Compound	Symmetry	System	Functional	Remark	Result
a-InGaZnO (In:Ga:Zn = 2:1:1)	-	O atom (neighbours Ga at 1.88 Å (which has 4 O), Zn at 1.98 Å (4 O), Zn at 2.15 Å (5 O), In at 2.23 Å (6 O)), defect-free, quenched sample 8	LAK ΔSCF on r2SCAN geometries	not checked against measurements; a learned potential made the glass	oxygen 1s core-level binding energy minus its mean value in the film without defects -0.30 eV
Co diffusion along the coincidence interface of Cu(111) with N-terminated wurtzite AlN(000-1)	-	matched at 13:9 surface cells, rotated by 13.9°, AlN strained by -2.2% and -2.2%	RPBE	the same calculation in r2SCAN missed its lab check; an idealized interface; may depend on the cell's width; the cell's two interfaces act on each other across the thin layer	activation enthalpy of diffusion in the [1̄01] direction, including any defect formation enthalpy 0.87 eV; activation enthalpy of diffusion in the [12̄1] direction, including any defect formation enthalpy 0.87 eV; activation energy in the easiest direction minus the bulk value -0.98 eV; Ea,gb(min) − Ea,bulk + ΔE_seg -1.03 eV
hexagonal lanthanum(III) oxide	P3̄m1, No. 164	Al–vacancy defect pair (Al_La–Va_O), charge +1, spin 1/2, on the O site with 6 La at a mean 2.73 Å, about Cs symmetry, nucleus: La with 6 O at 2.32 to 2.70 Å, 4.15 Å from the atom with the most spin, mean of 2 alike	PBEsol on HSE06 geometries	the isotropic part lacks core polarization	isotropic HFCC for lanthanum-139 132 MHz; lanthanum-139 axial hyperfine parameter b (with A∥ = a + 2b) 15.8 MHz
amorphous Ga-Zn-O with Ga:Zn = 5:1	-	H atom (of a hydroxyl; nearest O at 0.973 and 2.10 Å; its O has Ga at 1.90 Å (which has 4 O), Ga at 1.91 Å (4 O)) at an O vacancy holding two H (charge +2; as one H on metal and a hydroxyl; the missing O was bonded to 2 Ga and 1 Zn; nearest metals Ga at 1.8 Å, Ga at 2.1 Å, Zn at 2.5 Å, Ga at 2.9 Å and Ga at 3.1 Å)	HSE06 on r2SCAN geometries	such values missed their lab check, which had only other elements; a learned potential made the glass	C_Q(²H) 0.274 MHz; asymmetry parameter η of the electric field gradient tensor 0.09
parallel bilayer of CdCl2 on GaSe midway between AbbA BcA and AbbA CaB stacking	-	sites lettered from the bottom, anions in capitals, strained to a common lattice	HSE06-D3(BJ) on r2SCAN+rVV10 geometries	not checked against measurements; sensitive to the layer spacing, which this method didn't relax	E − E(AbbA BcA) 15.35 meV per unit cell
atomic O on the Co/Si-terminated CoSi(100) surface	-	the most weakly bound atom of an adsorbed layer of 5.1 O atoms/nm² (4 per cell), with the others left on the surface, most stable site	rev-vdW-DF2	-	vertical offset of O above the highest atoms of the clean substrate 0.92 Å; shortest O–Si distance 1.65 Å; shortest O–Co distance 1.89 Å; d(O–O) to the nearest other atom of the adlayer 2.75 Å; AIM atomic charge q_O -1.26 e
a-InGaZnO (In:Ga:Zn = 2:1:3)	-	O atom (bonded to 2 In and 2 Zn; 3.27 Å from the defect) at an O vacancy holding two H (charge 0; as two H on metals; the missing O was bonded to 1 Ga and 3 Zn; nearest metals Zn at 1.9 Å, Zn at 2.0 Å, Zn at 2.5 Å, Ga at 3.2 Å and Zn at 3.3 Å)	LAK on r2SCAN geometries	such values missed their lab check; a learned potential made the glass	¹⁷O quadrupole coupling C_Q (eQV_zz/h) 0.92 MHz
alpha-Al2O3	R-3c	Hf on Al's site, charge -1	r²SCAN	-	off-center displacement of Hf 0.25 Å
amorphous In-Ga-O with In:Ga = 1:5	-	Ga atom (neighbours O at 1.85, 1.85 and 1.85 Å; H at 1.59 Å; nearest metal Ga at 2.96 Å; 1.59 Å from the defect) at interstitial H (charge -1; as H on metal; nearest metals Ga at 1.6 Å, In at 2.3 Å, Ga at 3.0 Å, In at 3.1 Å and Ga at 3.2 Å)	r²SCAN	not checked against measurements; a learned potential made the glass; usually not the lowest form at this charge; without the cell's charged background, about 0.2 eV higher per unit of positive charge; with the core hole its sign may differ	initial-state chemical shift of the Ga 1s binding energy from its mean in the defect-free film -0.07 eV; initial-state ΔBE(Ga 1s) vs. the same atom without the defect -0.37 eV
GaAs (gallium(III) arsenide)	-	As–Te defect pair (As_Ga–Te_As), charge 0, spin 1/2, about C3v symmetry, nucleus: Ga with 4 As at 2.45 to 2.46 Å, 8.11 Å from the atom with the most spin, mean of 6 alike	HSE06	-	atomic spin population (Voronoi partitioning) 0.006 electrons; site-projected net spin of s character (PAW sphere) 0.003 electrons; p contribution to the site's PAW-sphere spin magnetisation 0.002 electrons
alpha-cristobalite SiO₂ (101) surface carrying 4.9 × 10¹⁴ single silanols/cm²	-	band of the Si-O stretch of OH bonded to Si (mixed with the motion of the slab's own bonds; bend of OH bonded to Si; the higher in wavenumber of 2 such; 2 modes per cell) at the reacting site after the step O-SiH2I* + H2O → O-SiH2(OH)* + HI (earlier: SiH2I2 binds at O-H and loses I as HI), 1.6 nm² cell	PBEsol	the product may have lower forms	avg. bond length (stretching bonds) 1.633 Å
monoclinic zirconium oxide	P2₁/c, No. 14	Cl–Sc defect pair (Cl_O–Sc_Zr), charge +2, on the O site with 3 Zr at 2.05 to 2.16 Å, atom: Cl with 2 O at 1.73 to 2.25 Å, 1 Sc at 2.45 Å and 4 Zr at 2.69 to 3.25 Å, part of the defect	r2SCAN ΔSCF	such values missed their lab check, which had only other elements	Cl 2p core-level shift with respect to Cl_O in the +1 charge state 2.00 eV; initial-state Cl 2p binding-energy shift with respect to the Cl_O defect with charge +1 2.44 eV; final-state relaxation contribution to the Cl 2p BE shift (reference: Cl on the O sublattice at charge +1) -0.44 eV
hydroxylated wurtzite ZnO(10-10), with 3.0 terminal OH, 3.0 bridging OH and 3.0 H2O per nm²	-	C atom (in C9H21O3Ti; bonded to 3 H and C; one of 6 alike) of the adsorbed product of the step O-H* + Ti(OiPr)4 → O-Ti(OiPr)3* + iPrOH, coverage 0.75 per nm²	r2SCAN+rVV10	the product may have lower forms	d(C–H) 1.09 Å; C-C bond distance 1.52 Å; z coordinate relative to the highest non-hydrogen atom of the slab without adsorbate 4.3 Å
amorphous Ga-Zn oxide (Ga:Zn = 1:1)	-	O atom (bonded to 1 Ga and 3 Zn; 3.22 Å from the defect) at an O vacancy (charge 0; the missing O was bonded to 1 Ga and 2 Zn; nearest metals Ga at 1.5 Å, Zn at 1.6 Å, Zn at 1.7 Å, Zn at 3.5 Å and Zn at 3.6 Å)	r²SCAN	such values missed their lab check; a learned potential made the glass	¹⁷O quadrupole coupling C_Q (eQV_zz/h) 3.62 MHz; asymmetry parameter η of the electric field gradient tensor 0.67
amorphous In-Ga-Zn oxide (In:Ga:Zn = 1:2:1)	-	O atom (bonded to 1 In and 3 Ga; 4.00 Å from the defect) at interstitial H (charge -1; as H on metal; nearest metals Zn at 1.6 Å, Zn at 1.8 Å, Zn at 2.9 Å, In at 3.3 Å and Ga at 3.5 Å)	HSE06 on r2SCAN geometries	such values missed their lab check; a learned potential made the glass; usually not the lowest form at this charge; includes a lasting rearrangement of the glass	¹⁷O quadrupole coupling C_Q (eQV_zz/h) 4.23 MHz
c-indium sesquioxide	-	Al–Zn defect pair (Al_In–Zn_In), charge 0, spin 1/2, on the In site with 6 O at a mean 2.18 Å and the In site with 6 O at a mean 2.19 Å, about C1 symmetry, nucleus: O with 1 Al at 1.91 Å and 2 In at 2.21 to 2.23 Å, 2.61 Å from the atom with the most spin	r2SCAN on HSE06 geometries	a lower, rearranged state exists; in a test radical the isotropic part was over 25% off the all-electron value	isotropic part of the ¹⁷O hyperfine tensor -23.0 MHz; ¹⁷O dipolar hyperfine coupling T (A∥ = a_iso + 2T) -21.7 MHz
Al-on-Si substitution near the SiO₂/polar Al₀.₂₅Ga₀.₇₅N interfaces	-	1.7 Å into the amorphous SiO2 from interface 1, the metal face, (0001), of Al0.25Ga0.75N against SiO2, at a site bonded to 4 O	TASK	one site in one model; shallow levels aren't counted	thermodynamically stable charge state for EF at the Al₀.₂₅Ga₀.₇₅N valence band maximum 0.00 e; charge state with the lowest formation energy for EF at the CBM of Al₀.₂₅Ga₀.₇₅N -1 e
gaseous CoCp(CO)(py)⁻	-	doublet, anion of: carbonyl(cyclopentadienyl)(pyridine)cobalt	ωB97X-D3(BJ)	-	Hirshfeld charge on Co 0.13 e; Hirshfeld partial charge on the cyclopentadienyl (Cp) ligand -0.43 e; Hirshfeld charge on the CO ligand -0.16 e; HPA charge on the py ligand -0.55 e; Hirshfeld spin density on Co 1.85; Hirshfeld spin population ρs(Cp) 0.15
amorphous In-Ga-Zn oxide (In:Ga:Zn = 3:2:1)	-	O atom (bonded to 4 In; 3.22 Å from the defect) at an O vacancy holding one H (charge -1; as H on metal; the missing O was bonded to 2 In, 1 Ga and 1 Zn; nearest metals Ga at 2.1 Å, In at 2.1 Å, Zn at 2.5 Å, In at 2.5 Å and In at 3.6 Å)	r²SCAN	such values missed their lab check; a learned potential made the glass; metals trap two of the electrons, and in HSE06 such forms are almost never as stable as charge +1; includes a lasting rearrangement of the glass	¹⁷O quadrupole coupling C_Q (eQV_zz/h) 2.34 MHz; asymmetry parameter η of the electric field gradient tensor 0.80
dissociation of adsorbed AlCl₂ into AlCl* and Cl* on Al-terminated ZrAl₃(110) (D0₂₃ structure)	-	-	harmonic transition-state theory on optB88-vdW//rev-vdW-DF2	the same calculation in rev-vdW-DF2 missed its lab check on barriers	log₁₀ of the forward rate constant kf (s⁻¹) at 200 °C 9.9; log₁₀ of the forward rate constant kf (s⁻¹) at 300 °C 10.4; log₁₀ of the forward rate constant kf (s⁻¹) at 400 °C 10.7; log10(k_rev/s⁻¹) at 300 °C, per site at unit coverages 11.3
fluorinated m-HfO₂(1̄11) at a coverage of 18.3 F atoms nm⁻²	-	surface F atom (bonded to Hf; 0.5 Å below the adsorbate-free surface's top heavy atom) beside intact adsorbed H2O2, coverage 0.76 per nm²	HSE06 ΔSCF on r2SCAN+rVV10 geometries	its lab check passed, but had no case like this; the surface is metastable, as it has a lower form; a bond of the surface opens	BE(F 1s) relative to E_vac of the surface prior to adsorption (single-line experimental calibration) 691.15 eV
H₂(ad) → 2 H(ad) on the dmpd-precovered Ru(101̄5) surface, 1.8 dmpd per nm²	-	1.69 nm² cell, dmpd: 2,4-dimethylpentadienyl	optB88-vdW//rev-vdW-DF2	the same calculation in rev-vdW-DF2 missed its lab check on clean surfaces' barriers	reverse reaction barrier with respect to separately adsorbed products 0.87 eV
bare zinc-blende ZnS(110)	-	etch step NF3(g) → F (on 1 Zn) + NF2 (on 1 S) (NF3 breaking its N-F bond), 1.22 nm² cell	r2SCAN+rVV10	-	interatomic F-N distance in the activated complex (bond cleaved by the reaction) 1.82 Å; minimum possible magnitude of the TS imaginary frequency 94 1/cm
C/1H-WS₂ (one C atom, pristine free-standing monolayer)	-	-	HSE06-D3(BJ) on r2SCAN+rVV10 geometries	r2SCAN+rVV10 missed the one such barrier measured; the top is a crossing of two spin states, not a saddle; a lower state that displaces an atom of the sheet isn't counted; partly strain, at r2SCAN+rVV10's lattice constant	penetration barrier relative to the lowest-energy binding site 2.09 eV